When the gas-phase dissociation ZnMe(GeH3)⁻ → ZnMe⁻ + GeH3 is calculated with ωB97M-V//ωB97X-D3(BJ) (remark: not checked against measurements), the ΔE of dissociation at 0 K is 2.11 eV.